First-principles data

formula & space group & system & method & remark & result \\
\hline
Ca3Ag2Ga & P4/mmm & La substituting for Ca (next to 8 Ag), 8.33% La & DFT (PBEsol) & doubtful & density of electronic states g(E) within roughly 0.4 eV on either side of the Fermi level 0.666 states/eV per atom \\
SrO$_4$Cl$_2$ & - & $\mathrm{V_{Sr}}^{×}$ center in a sheet, 28-site supercell & DFT (PBEsol) & - & WF 4.64 eV \\
tetragonal Al$_6$PAs$_5$ & #115 & $\mathrm{V_{As}}^{×}$ center (site 1 of 3), 48-site supercell & PBEsol+D3 & doubtful & total spin moment m$_s$ of the cell 1 Bohr magnetons \\
Co2Ag3Cu & P3m1 & (11-20) surface, 6.7 Å film & HSE06 hybrid DFT & - & density of electronic states g(E) within roughly 0.2 eV on either side of the Fermi level 0.209 states/eV per atom; spin polarisation of the electronic states near the Fermi level -1.90 %; largest local spin magnetic moment μ$_{spin}$ 2.187 Bohr magnetons \\
monoclinic Sc$_5$GeTe$_5$ & #12 & - & DFT (PBEsol) & - & mean atomic volume 25.4 Å³/atom \\
rhombohedral intermetallic Ru$_2$PtNiAl$_4$ & #166 & - & PET-OMat-S (machine-learned potential) & - & formation energy per atom -0.78 eV per atom \\
IrPd3As8 & R-3 & (0001) surface, 6.9 Å film & r2SCAN meta-GGA & - & density of electronic states g(E) within roughly 0.2 eV on either side of the Fermi level 0.463 states/eV per atom \\
hexagonal intermetallic MgPdGa & #187 & $\mathrm{Mg_{Ga}}^{×}$ center, 36-site supercell & r2SCAN+SOC & - & density of electronic states g(E) within roughly 0.4 eV on either side of the Fermi level 0.300 states/eV per atom \\
Na2S2O7 & P-1 & - & TPSSh & - & theoretical largest eigenvalue gap in the neighborhood of the Fermi level 6.839 eV; theoretical ε(lowest unoccupied) − ε(highest occupied) 6.839 eV \\
monoclinic copper tin telluride Cu$_2$SnTe$_3$ & #8 & $\mathrm{Si_{Sn}}$ center, on 1 of 5 sublattice sites & r2SCAN meta-GGA & - & density of electronic states g(E) within roughly 0.4 eV on either side of the Fermi level 0.160 states/eV per atom \\
rhombohedral scandium indium selenide ScInSe$_2$ & #160 & $\mathrm{Br_{Se}}$ center (site 2 of 2), on 1 of 14 sublattice sites & DFT (PBEsol) & - & substitution energy E$_{sub}$ -0.10 eV \\
tetragonal ordered MgZr$_{0.5}$Ti$_{0.5}$ & #99 & (110) facet, film thickness 10.5 Å & HSE06 hybrid DFT & - & theoretical VBM–CBM gap 0.00 eV \\
L12 TaRh$_3$ & - & $\mathrm{Sb_{Rh}}$ center, on 1 of 24 sublattice sites & vdW-DF3-opt2 & - & density of electronic states g(E) within roughly 0.4 eV on either side of the Fermi level 0.538 states/eV per atom \\
MgVO3 & Cmcm & (110) surface, 4.7 Å film & HSE06 hybrid DFT & - & net magnetic moment μ 0.20 μ_B/atom \\
trigonal InSbSSe$_2$ & #156 & two-dimensional (2D) nanosheet, 1 layer thick & rVV10 & doubtful & ionization potential 5.58 eV \\
orthorhombic Mg$_3$S$_2$Se & #71 & (010) facet, film thickness 10.6 Å & DFT (PBEsol) & - & ionization potential 5.16 eV \\
orthorhombic intermetallic Pd$_2$Au$_5$Zn & #55 & - & r2SCAN+rVV10 & - & density of electronic states g(E) within roughly 0.4 eV on either side of the Fermi level 0.261 states/eV per atom \\
rhombohedral intermetallic CaIrGaAl & #160 & (11-20) facet, film thickness 8.5 Å & r2SCAN+SOC & - & density of electronic states g(E) within roughly 0.2 eV on either side of the Fermi level 0.648 states/eV per atom \\
Fr2TlRhF6 & Fm-3m & Pb substituting for Tl, 1 in 4 & M06-2X & doubtful & theoretical largest eigenvalue gap in the neighborhood of the Fermi level 2.843 eV; theoretical ε(lowest unoccupied) − ε(highest occupied) 2.843 eV \\
tetragonal intermetallic MgLa$_{14}$Bi & #123 & $\mathrm{V_{La}}^{×}$ center (site 4 of 5), relative to the pure elements, supercell of 32 atoms & DFT-LDA & doubtful: it includes the strain energy of another functional's geometry & defect formation enthalpy ΔH$_f$ 1.88 eV \\
Ca2CdSb2 & Pnma & (010) surface, 6.9 Å film & DFT (PBEsol) & - & ionization potential 4.12 eV \\
CsHPtF6 & C2 & Ga substituting for Pt, 1 in 4 & DFT (PBEsol) & - & substitution energy E$_{sub}$ -4.28 eV \\
tetragonal intermetallic Pd$_2$AuCu$_9$ & #123 & $\mathrm{Pt_{Cu}}$ center (site 2 of 4), on 1 of 36 sublattice sites & DFT (PBEsol) & - & substitution energy E$_{sub}$ -0.03 eV \\
orthorhombic ordered In$_{0.8}$Ga$_{0.2}$P$_{0.8}$As$_{0.2}$ & #44 & (010) facet, film thickness 6.2 Å & HISS & - & ionization potential 5.65 eV \\